- dicesium telluride (#62), temperature: 600, bands: hse06, doping: 21: Boltzmann transport at a constant relaxation time (r2SCAN's bands fitted to HSE06's, with spin-orbit coupling) peak thermoelectric power factor (PF) for electrons at 600 K with a constant relaxation time of 10 fs 6.4 μW/(cm K²), maximum n-type power factor along the best axis at 600 K (τ = 10 fs) 7.6 μW/(cm K²), thermoelectric power factor (PF) anisotropy ratio, best/worst axis, with electron doping optimized for the best axis (T = 600 K) 1.6, p-type Seebeck coefficient S (CRTA, p = 10²¹ cm⁻³, T = 600 K) 125 μV K⁻¹, hole conductivity effective mass at p = 10²¹ cm⁻³ and 600 K 6.63 m_0, p-type Fermi surface complexity factor N_v*K* (10²¹ cm⁻³, 600 K) 0.2
- CsTlBr3 (#225): Boltzmann transport at a constant relaxation time (r2SCAN's bands fitted to HSE06's, with spin-orbit coupling) peak thermoelectric power factor (PF) for electrons at 600 K with a constant relaxation time of 10 fs 23.2 μW/(cm K²), maximum n-type power factor along the best axis at 600 K (τ = 10 fs) 23.2 μW/(cm K²), maximum p-type power factor at 600 K (τ = 10 fs) 44.1 μW/(cm K²), best-axis power factor S²σ at optimal hole doping at 600 K for a relaxation time of 10 fs 44.1 μW/(cm K²), S (undoped, T = 600 K) -181 μV K⁻¹, electron conductivity effective mass at n = 10²¹ cm⁻³ and 600 K 0.39 m_0
- Li3Ta3W2Fe5Ge5 (#5): Boltzmann transport at a constant relaxation time (r2SCAN's bands fitted to HSE06's, with spin-orbit coupling) peak thermoelectric power factor (PF) for electrons at 600 K with a constant relaxation time of 10 fs 17.1 μW/(cm K²), maximum n-type power factor along the best axis at 600 K (τ = 10 fs) 19.9 μW/(cm K²), maximum p-type power factor at 600 K (τ = 10 fs) 52.0 μW/(cm K²), best-axis power factor S²σ at optimal hole doping at 600 K for a relaxation time of 10 fs 80.9 μW/(cm K²), electron conductivity effective mass at n = 10²¹ cm⁻³ and 600 K 0.86 m_0, Seebeck coefficient at 600 K and an electron concentration of 10²¹ cm⁻³ in the constant relaxation time approximation -34 μV K⁻¹
- FeAs2 (Pnnm): Boltzmann transport at a constant relaxation time (r2SCAN's bands fitted to HSE06's, with spin-orbit coupling) peak thermoelectric power factor (PF) for electrons at 600 K with a constant relaxation time of 10 fs 35.9 μW/(cm K²), maximum n-type power factor along the best axis at 600 K (τ = 10 fs) 53.8 μW/(cm K²), maximum p-type power factor at 600 K (τ = 10 fs) 53.9 μW/(cm K²), best-axis power factor S²σ at optimal hole doping at 600 K for a relaxation time of 10 fs 72.0 μW/(cm K²), electron conductivity effective mass at n = 10²¹ cm⁻³ and 600 K 1.14 m_0, Seebeck coefficient at 600 K and an electron concentration of 10²¹ cm⁻³ in the constant relaxation time approximation -120 μV K⁻¹
- GeTe2 (I-42d): Boltzmann transport at a constant relaxation time (r2SCAN's bands fitted to HSE06's, with spin-orbit coupling) peak thermoelectric power factor (PF) for electrons at 600 K with a constant relaxation time of 10 fs 13.5 μW/(cm K²), maximum n-type power factor along the best axis at 600 K (τ = 10 fs) 13.6 μW/(cm K²), maximum p-type power factor at 600 K (τ = 10 fs) 19.3 μW/(cm K²), best-axis power factor S²σ at optimal hole doping at 600 K for a relaxation time of 10 fs 21.2 μW/(cm K²), electron conductivity effective mass at n = 10²¹ cm⁻³ and 600 K 0.68 m_0, Seebeck coefficient at 600 K and an electron concentration of 10²¹ cm⁻³ in the constant relaxation time approximation -50 μV K⁻¹
- delafossite CuRhO2 (#166): Boltzmann transport at a constant relaxation time (r2SCAN's bands fitted to HSE06's, with spin-orbit coupling) peak thermoelectric power factor (PF) for electrons at 600 K with a constant relaxation time of 10 fs 56.7 μW/(cm K²), maximum n-type power factor along the best axis at 600 K (τ = 10 fs) 56.8 μW/(cm K²), maximum p-type power factor at 600 K (τ = 10 fs) 54.2 μW/(cm K²), best-axis power factor S²σ at optimal hole doping at 600 K for a relaxation time of 10 fs 74.6 μW/(cm K²), electron conductivity effective mass at n = 10²¹ cm⁻³ and 600 K 0.67 m_0, Seebeck coefficient at 600 K and an electron concentration of 10²¹ cm⁻³ in the constant relaxation time approximation -115 μV K⁻¹
- ordered ZnGe0.5Si0.5N2 (#82), temperature: 600, bands: hse06, doping: 21: Boltzmann transport at a constant relaxation time (r2SCAN's bands fitted to HSE06's, with spin-orbit coupling) peak thermoelectric power factor (PF) for electrons at 600 K with a constant relaxation time of 10 fs 6.0 μW/(cm K²), maximum n-type power factor along the best axis at 600 K (τ = 10 fs) 6.1 μW/(cm K²), thermoelectric power factor (PF) anisotropy ratio, best/worst axis, with electron doping optimized for the best axis (T = 600 K) 1.0, p-type Seebeck coefficient S (CRTA, p = 10²¹ cm⁻³, T = 600 K) 236 μV K⁻¹, hole conductivity effective mass at p = 10²¹ cm⁻³ and 600 K 1.96 m_0, p-type Fermi surface complexity factor N_v*K* (10²¹ cm⁻³, 600 K) 6.1
- Cu2CdSiS4 (Pmn21), temperature: 600, bands: hse06, doping: 21: Boltzmann transport at a constant relaxation time (r2SCAN's bands fitted to HSE06's, with spin-orbit coupling) peak thermoelectric power factor (PF) for electrons at 600 K with a constant relaxation time of 10 fs 5.5 μW/(cm K²), maximum n-type power factor along the best axis at 600 K (τ = 10 fs) 7.2 μW/(cm K²), thermoelectric power factor (PF) anisotropy ratio, best/worst axis, with electron doping optimized for the best axis (T = 600 K) 1.8, p-type Seebeck coefficient S (CRTA, p = 10²¹ cm⁻³, T = 600 K) 140 μV K⁻¹, hole conductivity effective mass at p = 10²¹ cm⁻³ and 600 K 1.69 m_0, p-type Fermi surface complexity factor N_v*K* (10²¹ cm⁻³, 600 K) 2.1